{"compound": "V_O + H near the interface of o-Hf0.5Zr0.5O2(100) on amorphous SiO2", "system": "located 0.3 Å inside the orthorhombic Hf0.5Zr0.5O2 layer from interface 2", "method": "DFT (r2SCAN)", "remark": "one site in one model; the defect moves or rebonds away from this site; the passivant doesn't stay bonded at the defect; includes a wider rearrangement of the stack; its depth differs with its charge; not checked against measurements", "binding energy (positive if bound) relative to interstitial H 2.8 Å into the amorphous SiO2 (Fermi level at mid-gap of orthorhombic Hf0.5Zr0.5O2) [eV]": 0.17}